Computed values

Al1 Cu2 Sc1 Se4 (space group I-42m, No. 121), under biaxial strain of +1.5% in the (001) plane / vdW-DF3-opt1 / energy relative to the unstrained cell: 1.903 meV/atom / mean in-plane stress, positive in tension: 0.978 GPa
Al1 Bi1 S2 (space group P2/c, No. 13) / DFT-PBEsol / formation energy: -0.81 eV/atom